InAl3S4 (space group P63mc) (+3% biaxial strain in the (0001) plane) was studied in TASK, where its computed VBM–CBM gap equals 2.17 eV.
tetragonal BaSr2Ti3O9 (space group P4/mmm) ((100) plane strained biaxially by +3%) was studied in HSE06, where its computed VBM–CBM gap equals 3.10 eV.
Within QSGW, Cs2LiNF6 (space group Fm-3m) (at 6 GPa) is found to have a computed VBM–CBM gap of 6.04 eV.
cubic RhBiSe (space group P2_13) (at a pressure of 3 GPa) was studied in HSE06, where its computed VBM–CBM gap equals 0.76 eV.
TlYbO2 (space group R-3m) was studied in r2SCAN (remark: doubtful: two programs disagree under PBEsol; 4f levels left out), where its computed VBM–CBM gap equals 1.55 eV.
tetragonal Y2AuPd3 (space group P4mm) (uniaxially strained by +0.5% along [100]) was studied in HSE06, where its computed VBM–CBM gap equals 0.00 eV.
tetragonal VRuCoIn (space group P4mm) was studied in PBEsol, where its computed VBM–CBM gap equals 0.00 eV.
SrAg2GeS2Se2 (space group P1) (-3% biaxial strain in the (010) plane, other dimensions held) was studied in B3LYP, where its computed VBM–CBM gap equals 1.49 eV.
Ta5WMo4 (space group P4/mmm) was studied in PBEsol, where its computed VBM–CBM gap equals 0.00 eV.
trigonal V3Fe2Pt (space group P3m1) (in the Mn3Fe2Pt lattice) was studied in r2SCAN, where its computed VBM–CBM gap equals 0.00 eV.
Within r2SCAN, Co4P4Se3S (space group R3) (+3% biaxial strain in the (11-20) plane, other dimensions held) is found to have a computed VBM–CBM gap of 0.90 eV.
Within LDA, rhombohedral Cu2NiSn (space group R3m) (at a pressure of 10 GPa) is found to have a computed VBM–CBM gap of 0.00 eV.